Simulation summary

formula & system & theory & remark & nuclear quadrupole coupling constant C_Q of ⁶⁷Zn [MHz] & EFG tensor asymmetry \\
\hline
glassy InGaZnO4 & Zn atom (bonded to 4 O; to 5 O without the defect; 2.41 Å from the defect) at interstitial H (charge -1; as a hydroxyl; nearest metals Zn at 2.4 Å, Ga at 2.5 Å, Ga at 2.5 Å, In at 2.7 Å and Zn at 3.2 Å) & r²SCAN & such values missed their lab check; a learned potential made the glass; metals trap two of the electrons, and in HSE06 such forms are almost never as stable as charge +1; includes a lasting rearrangement of the glass & 25.5 & 0.36 \\